Computed values

1. Sc3InS (Pm-3m), neutral H interstitial, 40-atom cell, from the pure elements: r2SCAN formation enthalpy 0.0 eV
2. Al5 Ca2 Sn1 Sr3 (P6̄m2), neutral Hᵢ defect, 33-atom cell, from the pure elements: LAK (remark: doubtful: it includes the strain energy of another functional's geometry) formation enthalpy -0.3 eV
3. Ba1 Bi1 Sb1 Zn1 (C2/m), neutral Cᵢ defect, 32-atom cell, from the pure elements: r2SCAN+D3(BJ) formation enthalpy 4.4 eV
4. Au1 Ca1 (Cmcm), neutral Vac_Ca defect, 24-atom cell, Au-rich: HSE06 (remark: doubtful: it includes the strain energy of another functional's geometry) formation enthalpy 0.7 eV
5. NbW3S6Se2 (P3m1), neutral Nb vacancy, 48-atom cell, from the pure elements: LDA (remark: doubtful: it includes the strain energy of another functional's geometry) formation enthalpy 5.9 eV
6. RuRh7 (Fm-3m), neutral Ru-on-Rh antisite (next to 12 Rh), 32-atom cell, Rh-rich: MACE-MPA-0 (machine-learned potential) formation enthalpy -0.1 eV
7. Ba1 In2 O4 (Fd3̄m), neutral Oᵢ defect, 28-atom cell, from the pure elements: MACE-MPA-0 (machine-learned potential) formation enthalpy 0.3 eV
8. Ge1 In1 N3 Zn1 (P2₁), neutral Zn_Ge defect, 36-atom cell, from the pure elements: PBEsol (remark: doubtful) formation enthalpy 3.6 eV